Computed values

DFT (r2SCAN) run on Cu2Pt9Ti [P4/mmm, no. 123] (remark: metallic, and in good metals electrons carry most of the heat) finished: bulk over shear modulus = 2.96, longitudinal sound speed = 4.43 km/s, transverse sound speed = 2.14 km/s, mean sound speed = 2.40 km/s, Debye temperature = 292 K, minimum lattice thermal conductivity = 0.81 W/(m K)
r2SCAN+rVV10 run on SrCl2·6H2O [P321] finished: bulk over shear modulus = 2.37, longitudinal sound speed = 4.40 km/s, transverse sound speed = 2.29 km/s, mean sound speed = 2.56 km/s, Debye temperature = 351 K, minimum lattice thermal conductivity = 1.1 W/(m K)
r2SCAN+U run on Ba2NiPdO5 [Cmc21] (remark: metallic, and in good metals electrons carry most of the heat) finished: bulk over shear modulus = 2.28, longitudinal sound speed = 4.61 km/s, transverse sound speed = 2.43 km/s, mean sound speed = 2.71 km/s, Debye temperature = 327 K, minimum lattice thermal conductivity = 0.86 W/(m K)
DFT (r2SCAN) run on Au5Ag [Cmmm, no. 65] (remark: metallic, and in good metals electrons carry most of the heat) finished: bulk over shear modulus = 6.60, longitudinal sound speed = 3.17 km/s, transverse sound speed = 1.13 km/s, mean sound speed = 1.28 km/s, Debye temperature = 147 K, minimum lattice thermal conductivity = 0.45 W/(m K)
r2SCAN+U run on V3O5 [P-1] finished: bulk over shear modulus = 2.29, longitudinal sound speed = 8.43 km/s, transverse sound speed = 4.43 km/s, mean sound speed = 4.96 km/s, Debye temperature = 678 K, minimum lattice thermal conductivity = 2.0 W/(m K)
DFT (r2SCAN) run on La3Ga2 [C2/c] (remark: metallic, and in good metals electrons carry most of the heat) finished: bulk over shear modulus = 2.23, longitudinal sound speed = 3.46 km/s, transverse sound speed = 1.83 km/s, mean sound speed = 2.05 km/s, Debye temperature = 200 K, minimum lattice thermal conductivity = 0.43 W/(m K)
DFT (r2SCAN) run on AlZn2V [P4/mmm, no. 123] (remark: metallic, and in good metals electrons carry most of the heat) finished: bulk over shear modulus = 1.20, longitudinal sound speed = 5.93 km/s, transverse sound speed = 3.72 km/s, mean sound speed = 4.10 km/s, Debye temperature = 508 K, minimum lattice thermal conductivity = 1.3 W/(m K)
DFT (r2SCAN) run on TaBi2LaO7 [Imma, no. 74] finished: bulk over shear modulus = 2.12, longitudinal sound speed = 5.26 km/s, transverse sound speed = 2.83 km/s, mean sound speed = 3.16 km/s, Debye temperature = 382 K, minimum lattice thermal conductivity = 1.0 W/(m K)